At the r2SCAN level, tetragonal ZrSiSb (P4/nmm, No. 129) shows a volume of 20 Å³/atom.
According to r2SCAN, tetragonal CaMg14ZnO16 (P4/mmm, No. 123) has a r2SCAN gap without the coupling of 4.54 eV.
At the r2SCAN+rVV10 shifted to the HSE06 gap level, monoclinic C12H10Li2N4O10 (P2_1/m, No. 11) shows an onset of direct absorption at 1 per μm of 4.13 eV, a calculated onset above band gap of 0.21 eV, an onset of direct absorption at 10 per μm of 5.01 eV, a direct absorption at 589 nm of 0.00 per μm and an efficiency of an ideal solar cell 0.5 μm thick by direct absorption of 0.0 %.
At the r2SCAN+U level, triclinic Zn2Mn9O13 (P-1, No. 2) shows a bulk over shear modulus of 2.95, a longitudinal sound speed of 5.87 km/s, a transverse sound speed of 2.84 km/s, a mean sound speed of 3.19 km/s, a Debye temperature of 420 K and a minimum lattice thermal conductivity of 1.3 W/(m K).
According to r2SCAN+rVV10 shifted to the HSE06 gap, Cs3Er2NpS6 (C2/m) (remark: 4f levels left out) has a calculated onset above band gap of 0.08 eV, an onset of direct absorption at 10 per μm of 3.99 eV, a direct absorption at 589 nm of 3.9 per μm and an efficiency of an ideal solar cell 0.5 μm thick by direct absorption of 24.0 %.
According to r2SCAN, orthorhombic ScTi3 (Pmmn, No. 59) has a Curie Weiss temperature of 59 K.
According to r2SCAN, tetragonal BaAg8Zn4 (I4/mmm, No. 139) has a quadrupole coupling size (Zn) of 5.55 MHz and a highest NQR line (Zn) of 1.55 MHz.
At the r2SCAN level, Ru-99 Mossbauer data on orthorhombic NbRuRhPd (Pmmm, No. 47) shows an isomer shift against Ru metal (Ru) of -0.10 mm/s, a quadrupole coupling (Ru) of -0.32 mm/s, a field gradient Vzz (Ru) of -4.13 ×10²¹ V/m² and a field gradient's asymmetry (Ru) of 0.44.